First-principles data

- MnFeSi2 (P2_1), N_i defect: r²SCAN binding energy of an extra nitrogen atom to the host lattice -1.76 eV, lattice volume expansion due to a single nitrogen interstitial 9.5 Å^3, change in total magnetization of the cell upon insertion of one N atom -1.5 Bohr magnetons
- Ni8Pd3As4 (Fm-3m), interstitial N: r²SCAN binding energy of an extra nitrogen atom to the host lattice -2.53 eV, lattice volume expansion due to a single nitrogen interstitial 14.0 Å^3, change in total magnetization of the cell upon insertion of one N atom 0.00 Bohr magnetons